When monoclinic LuB (P2_1/m, no. 11) is calculated with r²SCAN, the volume is 17 Å³ per atom.
When tetragonal Na2MgSiSe4 (I-42m, no. 121) is calculated with GGA-PBEsol (remark: without LO-TO splitting), the highest zone-center phonon frequency is 409 cm⁻¹.
We ran PET-OMAD-S (machine-learned potential) on orthorhombic InGa2Sb3 (Cmc2_1, no. 36) and found that its transverse speed of sound in a polycrystal is 2.005 km/s and its elastic Debye temperature is 213.2 K.
We ran r²SCAN on rhombohedral ZnIn4As4S (R3m, no. 160) and found that its density is 5.285 g/cm³, its mean distance to the nearest neighbour is 2.553 Å, its lattice constant a is 4.250 Å, its lattice constant c is 51.59 Å and its mean distance from the In site to its 4 nearest neighbours is 2.615 Å.
We ran HSE06+D3(BJ) on monoclinic Sb4Se4I3Cl (Cm, no. 8) and found that its computed band gap is 1.1 eV.
When tetragonal LaInOSe2 (P4/nmm, no. 129) is calculated with HSE, the computed smallest direct gap is 1.862 eV.
When cubic aluminium niobate (AlNbO4) (F-43m, no. 216) is calculated with PBE0-1/3, the lowest optical phonon at the zone centre (negative if imaginary) is 54.34 cm⁻¹.
When rhombohedral Ga5P4Sb (R3m, no. 160) is calculated with GGA-PBEsol, the formation energy is -0.3 eV per atom.